First-principles data

| formula | space group | case | theory | remark | result |
|---|---|---|---|---|---|
| rutile GeO<sub>2</sub> | - | pair made of hydrogen in an interstitial position and a missing germanium atom (H<sub>i</sub>–v<sub>Ge</sub>), charge -2, spin 1/2, about Cs symmetry, nucleus: Ge with 6 O at 1.86 to 1.92 Å, 1.92 Å from the atom with the most spin | DD-PBE0 on HSE06 geometries | - | ⁷³Ge NQCC (eQV_zz/h) 14.4 MHz; ∫(ρ↑ − ρ↓) dV over the atom's Voronoi cell -0.008 electrons |
| wurtzite Al<sub>0.75</sub>Sc<sub>0.25</sub>N with Zn on 8.33% of the cation sites and O on 8.33% of the anion sites | - | zero external stress, single Al<sub>32</sub>Sc<sub>12</sub>Zn<sub>4</sub>N<sub>44</sub>O<sub>4</sub> SQS cell, concerted ferroelectric switching via layered hexagonal geometry | r2SCAN+rVV10 | - | half the switched polarization along c 113.3 μC/cm2; anion switching displacement relative to the cations (mean) 1.102 Å; anion effective charge Z<sub>eff</sub> averaged over its displacement -2.90 e |
| isolated neutral N–Ag atom pair | - | state: lowest found, energy reference: free atoms | scalar-relativistic ωB97M-V | not checked against measurements | pair potential V(r) at r = 1.6 Å 0.969 eV; pair potential V(r) at r = 1.8 Å -0.686 eV; pair potential V(r) at r = 2 Å -1.143 eV |
| low-density non-crystalline InGaZnO<sub>4</sub> (mass density 4.75 g/cm³) | - | H atom (neighbours Ga at 1.58 Å (which has 3 O), In at 2.43 Å (5 O); nearest O at 2.68 and 2.68 Å) at an O vacancy holding one H (charge +1; as H on metal; the missing O was bonded to 1 In, 2 Ga and 1 Zn; nearest metals Ga at 1.9 Å, Ga at 2.2 Å, In at 2.3 Å, Zn at 2.5 Å and Ga at 3.0 Å) | HSE06 on r2SCAN geometries | such values missed their lab check, which had only other elements; a learned potential made the glass | C_Q(²H) 0.077 MHz; electric field gradient asymmetry parameter 0.13 |
| Si(100)-(2×1) surface with every surface dimer terminated by one H per atom | - | etch step Cl(g) → Cl (on its neighbour Si), with none of the surface's bonds parted (the first reaction of Cl• near the Si-Si back bond of (*Si)2SiCl2; once the site has reacted with 1 HCl), in-plane supercell area: 1.18 nm2 | r2SCAN+rVV10 | its electronic state is in doubt; the etchant has already bound at the start; the saddle may be that of another motion | interatomic Si-Cl distance in the activated complex (bond made by the reaction) 2.68 Å; lower limit of the imaginary vibrational frequency at the transition state 113 cm⁻¹ |
| CH<sub>3</sub>CO(a) → CH<sub>3</sub>(a) + CO(a) on the tungsten (110) surface | - | - | harmonic transition-state theory on RPBE//rev-vdW-DF2 | - | decadic logarithm of the forward rate coefficient in s⁻¹ at 200 °C -1.8; decadic logarithm of the forward rate coefficient in s⁻¹ at 300 °C 0.9; decadic logarithm of the forward rate coefficient in s⁻¹ at 400 °C 2.8; common logarithm of the rate constant of the back reaction in s⁻¹ per site, at 300 °C and unit coverages 0.0 |
| an isolated pair of neutral Cd and Lu atoms | - | lowest electronic state found, spin-unrestricted | scalar-relativistic r2SCAN | - | N↑ − N↓ at 0.9 Å separation 3; N↑ − N↓ at 1 Å separation 3; N↑ − N↓ at 1.1 Å separation 3; N↑ − N↓ at 1.2 Å separation 3; N↑ − N↓ at 1.3 Å separation 3; N↑ − N↓ at 1.4 Å separation 3 |
| bare α-Al<sub>2</sub>O<sub>3</sub> (0001) substrate | - | Cl atom (in Cl4Mo; bonded to Mo, and to Al of the surface; Cl-Mo 2.55 Å, Cl-surface Al 2.23 Å) of the adsorbed product of the step MoCl5 → MoCl4* + Cl*, 0.73 nm⁻² coverage | r2SCAN+rVV10 | the product may have lower forms | height along the surface normal, measured from the adsorbate-free slab's topmost heavy atom 2.5 Å |
| CH<sub>2</sub>C(CH<sub>2</sub>)N on Cu(111) | - | - | r2SCAN+rVV10//rev-vdW-DF2 | the same calculation in rev-vdW-DF2 missed its lab check | reaction energy to form it from the gases CH<sub>4</sub>, NH<sub>3</sub> and H<sub>2</sub> 4.76 eV |
| NiAl | Pm-3m, no. 221 | ruthenium dopant on an aluminum site (Ru<sub>Al</sub>) | PBEsol on r2SCAN geometries | not checked against measurements | Ru impurity formation energy, referenced to bulk Ru and bulk Al 2.16 eV |
| Ge dangling bond (backed by two Ge and one O) with P in place of the Ge near the interface of SiO2 on Ge(001) | - | Ge side of interface 1, d = 0.6 Å | DFT-HSE06 | one site in one model | total spin magnetization in charge state 0 0.00 μ_B; d(P–O), shortest bond of the P atom, q = 0 1.613 Å; IAO charge of the P atom, charge state 0 0.48 e |
| slab model of the monoclinic HfO<sub>2</sub> (-111) surface (P21/c, free-standing, 6 cation layers) | - | no surface passivation, Ca incorporated on Hf sites of the uppermost cation layer, 1 per 44 Å² cell along with 1 oxygen vacancy | r2SCAN+rVV10 | this method missed its lab check | segregation energy from the film's middle (negative if favorable) -2.372 eV per Ca |
| the gas-phase reaction Mo(CH2CHCH2)4 → Mo(CH2CHCH2)2 + CH2CHCH2CH2CHCH2 | - | - | r2SCAN-D4//PBE0-D3(BJ) | not checked against measurements; a ground state's spin is unsure | reaction enthalpy at 298 K 215.8 kJ/mol |
| diamond-cubic Ge | Fd-3m | interstitial H next to interstitial O, at the measured lattice, charge +1, atom: O with 1 H at 0.98 Å and 2 Ge at 1.91 Å, part of the defect | r2SCAN ΔSCF | such values missed their lab check; one k-point can split like atoms by about 0.3 eV | O 1s core-level binding energy shift relative to interstitial O in charge state 0 2.86 eV; initial-state contribution to the O 1s core-level shift relative to interstitial O in charge state 0 2.33 eV; final-state contribution to the O 1s core-level shift relative to interstitial O in charge state 0 0.53 eV |
| I atom loss from gaseous FeI<sub>2</sub> to form FeI | - | - | r2SCAN-D4//ωB97X-D3(BJ) | not checked against measurements; a ground state's spin is unsure | energy required to break the bond at T = 0 K 3.44 eV |
| PCl<sub>3</sub>/NH-terminated TiN(111), NH filling the next N layer | - | molecular adsorbate, areal density 1.08 nm⁻² | rev-vdW-DF2 | not checked against measurements; an idealized termination | adsorption energy (negative if bound) -0.37 eV |